{"compound": "loss of one I atom from adsorbed CH3CHI to the Cu(111) surface, leaving CH3CH* and I*", "method": "optB88-vdW//rev-vdW-DF2", "remark": "not checked against measurements", "reaction energy (each species adsorbed separately) [eV]": -0.64}
{"compound": "amorphous HfO2 with 6.7 OH per nm²", "system": "reaction O-H* + HfCl4 → O-HfCl3* + HCl at a full inhibitor layer of butanethiol (bound by BuSH + OH* → C4H9S* + H2O; 3.3 per nm²), less one molecule per cell,, 1.19 nm² cell", "method": "HSE06-D3(BJ)//r2SCAN+rVV10", "remark": "not checked against measurements; one patch of a glass that a learned potential made; the separated products may be too high", "reaction energy (from the separated reactants to the separated products) [eV]": -0.80}